DFT results

According to PBEsol ΔSCF on r²SCAN+rVV10 geometries, a C atom (in a molecule with no bond to the surface; bonded to H and 2 C) of intact adsorbed hexafluoroacetylacetone (enol) on amorphous SiO2 with 4.1 OH per nm² (coverage 0.69 per nm²) (remark: not checked against measurements; one small patch, and a learned potential made the glass; the surface is metastable, as it has a lower form) has a C 1s core-electron binding energy shift (ΔCEBE) relative to C bonded to H and 2 C in the free Hhfac molecule of -0.69 eV. According to PBEsol ΔSCF on r²SCAN+rVV10 geometries, a C atom (bonded to H, O and 2 C) of intact adsorbed AlMe2(OiPr) on OH/H-terminated Si(100)-(2×1) (one of each per dimer, all OH on the same side of the dimer row) (coverage 0.85 per nm²) (remark: not checked against measurements) has a C 1s BE shift from gas-phase DMAI (reference atom: C bonded to H, O and 2 C) of -1.49 eV.